Task: estimate the harmonic transition-state theory on rev-vdW-DF2 result for the CH(a) + O(a) → OH(a) + C(a) step at the ruthenium (0001) surface (remark: this method missed its lab check on barriers).
Answer: log10 of the forward rate constant in s⁻¹ at 200 °C, per site at unit coverages -5.8, log10 of the forward rate constant in s⁻¹ at 300 °C, per site at unit coverages -2.4, log10 of the forward rate constant in s⁻¹ at 400 °C, per site at unit coverages -0.1 and log10 of the reverse rate constant in s⁻¹ at 300 °C, per site at unit coverages 4.1

Task: estimate the harmonic transition-state theory on optB88-vdW//rev-vdW-DF2 result for the reaction MoOF4* + B* → MoOF3* + BF* on Mo(110) precovered with 23.2 B per nm² (1.12 nm² cell) (remark: the same calculation in rev-vdW-DF2 missed its lab check on clean surfaces' barriers; the barrier may be too high, as the path starts above the reactants' lowest state; the barrier may be too low, as DFT didn't follow the whole path; DFT didn't follow the whole path; may be too fast, as any rise to the separated fragments isn't counted).
Answer: log10 of the forward rate constant in s⁻¹ at 200 °C, per site at unit coverages 5.6, log10 of the forward rate constant in s⁻¹ at 300 °C, per site at unit coverages 6.9 and log10 of the forward rate constant in s⁻¹ at 400 °C, per site at unit coverages 7.7